Simulation summary

- V4Al5 intermetallic [I4/mmm], Mn replacing vanadium (Mn_V), 1 in 12: DFT (PBEsol) density of states within about 0.4 eV of the Fermi energy 0.749 states/eV per atom, spin polarisation near the Fermi level 2.59 %, cell spin magnetic moment 2.603 Bohr magnetons, maximum atom-resolved spin moment 2.381 Bohr magnetons
- IrAgCu2Al4 [P3m1], neutral Ag vacancy, 32-atom cell, from the pure elements: r2SCAN meta-GGA formation energy E_f 0.4 eV